Computed values

HISS gives As on Si's site next to Sb on Si's site in diamond cubic Si (Fd-3m) (net spin 0 μB at charge +2 and 1 μB at charge +1) (remark: the pair isn't bound at some charges; such values missed their lab check) a vertical PL energy, conduction band electron captured by the defect at q = +2 of 0.33 eV, a vertical photoionisation energy for electron release from charge state +1 of 0.55 eV, an E<sub>em</sub> for hole capture at q = +1 (vertical, if radiative) of 0.87 eV and a vertical photoionization energy for hole emission from charge state +2 of 1.09 eV.
r2SCAN meta-GGA predicts that sodium at the gallium position (Na<sub>Ga</sub>) in GaAs (net spin 0 μB at charge 0 and 1 μB at charge -1) (remark: the spin is unsure; may be a broken-symmetry spin state; depends on the cell's size; such energies were too low in their lab check) has a vertical PL energy, conduction band electron captured by the defect at q = 0 of 0.77 eV and a vertical photoionization energy for hole emission from charge state 0 of 0.19 eV.
r2SCAN meta-GGA predicts that Cd on Ga's site next to a vacancy of Ga in wurtzite GaN (P63mc) (net spin 2 μB at charge -2 and 1 μB at charge -3) (remark: the pair isn't bound at some charges; such energies were too low in their lab check) has a vertical PL energy, conduction band electron captured by the defect at q = -2 of 0.24 eV, a vertical photoionisation energy for electron release from charge state -3 of 1.04 eV, an E<sub>em</sub> for hole capture at q = -3 (vertical, if radiative) of 1.32 eV and a vertical photoionization energy for hole emission from charge state -2 of 2.13 eV.
HSE06 hybrid DFT gives Lu on Hf's site next to a vacancy of O in monoclinic HfO2 (P21/c) (on the O site with 3 Hf neighbours at a mean 2.08 Å, net spin 1 μB at charge 0 and 0 μB at charge -1) (remark: the host also self-traps holes; such energies were too low in their lab check) an E<sub>em</sub> for hole capture at q = -1 (vertical, if radiative) of 3.55 eV and a vertical photoionization energy for hole emission from charge state 0 of 5.46 eV.